PBE+D3(BJ) gives Br₂CdO₂Zr (No. 99) an average volume per atom of 19.1 A^3/atom. r2SCAN gives CHf₅N₄ (No. 166) an average DOS within approximately ±0.2 eV of the Fermi level of 0.280 states/eV per atom. PBE gives O₄TaV (No. 65) (5 GPa) (remark: doubtful) an average DOS within approximately ±0.2 eV of the Fermi level of 0.495 states/eV per atom. SevenNet-l3i5 (machine-learned potential) predicts that FeCoNi2 (R-3m) has a minimum optical phonon frequency ω_min at the Γ point (imaginary modes negative) of 92.00 1/cm. PET-OMat-S (machine-learned potential) predicts that Co₂Ni₂Pt (No. 166) (remark: without LO-TO splitting) has a highest phonon wavenumber at q = 0 (without LO–TO splitting) of 282 1/cm. optB88-vdW predicts that RhPtO4 (Pmmm) has an average DOS within approximately ±0.4 eV of the Fermi level of 0.572 states/eV per atom. rev-vdW-DF2 predicts that Sr2NbTiO6 (P4/mmm) (+4.5% biaxial strain in the (100) plane) has an average DOS within approximately ±0.2 eV of the Fermi level of 0.224 states/eV per atom, an E_strained − E_unstrained of 54.72 meV atom⁻¹ and an avg. in-plane stress (+ = tension) of 13.78 GPa. PBEsol predicts that AsIn₄NP₂ (No. 38) (8 GPa) (remark: doubtful: the result may have an error that comes from the set-up or the analysis) has an avg. 1NN shell distance (In site) of 2.365 angstrom. PBEsol gives YNbO4 (Cmmm) (at 3 GPa) (remark: without LO-TO splitting) a highest phonon wavenumber at q = 0 (without LO–TO splitting) of 801 1/cm. In the lab, YNbO4 (M fergusonite (monoclinic), C2/c) at ambient pressure shows a highest zone-centre phonon of 832 cm⁻¹ (Raman-active modes only, Raman spectroscopy). LDA gives BFeNb (No. 189) (remark: doubtful) a maximum local spin moment of 0.000 μ_B. PBEsol gives tetranickel nitride (No. 221) a magnetization M of 0.28 μB/atom. HSE06 gives Ba2TiSnO6 (Amm2) a computed smallest direct gap of 4.209 eV. MEAM (force field) gives CoFe (P-6m2) (-1% biaxial strain in the (0001) plane) a minimum optical phonon frequency ω_min at the Γ point (imaginary modes negative) of 146.9 1/cm. r2SCAN gives Ag6GaSb (Pmm2) (-1.5% uniaxial strain along [100]) an average DOS within approximately ±0.2 eV of the Fermi level of 0.278 states/eV per atom, an E_strained − E_unstrained of 0.984 meV atom⁻¹ and a uniaxial normal stress (compression negative) of -1.047 GPa. LDA (VWN) gives HfSi₂Ta (No. 166) (under uniaxial strain of -2% in the [112̄0] direction) an average DOS within approximately ±0.2 eV of the Fermi level of 0.539 states/eV per atom and a mean carrier speed at the Fermi energy of 4.642 10⁵ m/s. optB88-vdW gives a sheet of TiPBr (+1.5% uniaxial strain in its plane, at right angles to a shortest lattice vector) (remark: doubtful) an average DOS within approximately ±0.2 eV of the Fermi level of 0.163 states/eV per atom.